Formula & Case & Method & Remark & Length of the Si-O bond created by the reaction, measured in the product [Å] & Length of the N-Si bond created by the reaction, measured in the product [Å] \\
\hline
a-SiO$_{2}$ with a Si-CH$_{3}$ coverage of 4.1 nm⁻² & reaction SiMe3(NMe2) → SiMe3* + NMe2* (opening one of the surface's Si-O bonds; SiMe3(NMe2) = (dimethylamino)trimethylsilane), 1.45 nm² cell & r²SCAN+rVV10 & may include the release of crowding strain; one patch of a glass that a learned potential made; the slab may have a lower form & 1.67 & 1.73 \\